{"compound": "α-cristobalite SiO2(101) at a single-silanol coverage of 4.9 groups/nm²", "system": "etch step (*NH)2(*O)SiF + HF(g) + HF(g) → (*NH)2SiF2 + *OH + HF(g) (HF breaking the Si-O back bond, with a second HF as the proton's relay; NH in place of two of the site's O neighbours), 1.63 nm² surface cell", "method": "HSE06-D3(BJ)//r²SCAN+rVV10 with a ωB97M-V cluster correction", "remark": "not checked against measurements; a better way to the gas may need less", "desorption energy of the gaseous product [eV]": 0.48}